First-principles data

rev-vdW-DF2 predicts that a neutral vacant selenium site (Vac(Se)) (site 6 of 10) in Nb4WSe10 (niobium tungsten selenide) (space group Cm, no. 8) (periodic cell with 45 atoms) has a DOS near E_F (about ±0.4 eV) of 0.605 states/eV per atom.
AM05 predicts that LuScMn4C4 (space group F222) has a DOS near E_F (about ±0.4 eV) of 0.729 states/eV per atom.
GGA-PBEsol predicts that Ga substituting for Si (site 3 of 3) in Sr2MnPt3Si4 (space group P-4m2) (6.25% Ga) has a DOS near E_F (about ±0.4 eV) of 0.556 states/eV per atom, a spin polarisation in the vicinity of the Fermi level of -5.44 %, a net spin magnetisation per cell of 10.19 μB and a maximum spin magnetic moment on a single atom of 2.801 μB.
LDA gives Ta2Se (space group P4/nmm) a DOS near E_F (about ±0.4 eV) of 0.599 states/eV per atom.